First-principles data

| Formula | Symmetry | Case | Method | Remark | Result |
|---|---|---|---|---|---|
| hydroxylated α-cristobalite SiO2(101) with 4.9 single silanols per nm² | - | reaction O-Sn(NMe2)3* + H2O + H2O → O-Sn(NMe2)2(OH)* + HNMe2 + H2O (co-reactant's ligand exchange; following O-H* + Sn(NMe2)4 → O-Sn(NMe2)3* + HNMe2; the grafted Sn is bonded to one O of the surface), 1.63 nm² slab cell | ωB97M-V//r2SCAN+rVV10 with a CCSD(T) cluster correction | r2SCAN+rVV10 missed its lab check on barriers | transition-state energy relative to the adsorbed state 0.36 eV; saddle-point energy relative to the separated reactants -0.78 eV; Eb,rev referenced to the adsorbed products 0.74 eV; energetic span of the reaction path, desorption included (largest rise from any state to a later one) 1.39 eV |
| IGZO | P2/m, #10 | nearest-neighbor Zn(Ga)–Mg(Zn) pair, Ga and Zn ordered in rows, charge -1, atom: Mg with 5 O at 1.94 to 2.12 Å, part of the defect | r2SCAN | - | ground-state Bader charge of Mg 1.67 e |